| formula | space group | functional | remark | formation energy from the elements [eV/atom] |
|---|---|---|---|---|
| Mo2CB | R-3m | DFT (PBE) | doubtful: it includes the strain energy of another functional's geometry | -0.1 |